First-principles data

* α-cristobalite SiO<sub>2</sub>(101) surface with 4.9 single silanol groups per nm², N atom (in C10H24N3O3W; bonded to 2 C and W) of the adsorbed product of the step O-W(NtBu)2(NMe2)* + O3 → O-W(NtBu)2(NMeCH2-OOOH)* (earlier: W(NtBu)2(NMe2)2 binds at O-H and loses NMe2 as HNMe2), adsorbed at a surface density of 0.61 × 10¹⁴ per cm²: r²SCAN on r²SCAN+rVV10 geometries (remark: the product may have lower forms) ground-state partial charge on N from Bader analysis -1.25 e, atoms-in-molecules (AIM) charge on N with the core vacancy present and its charge counted -1.18 e, ΔN<sub>Bader</sub> of the adsorbate (core-hole state minus ground state, overestimates charge transfer) 0.13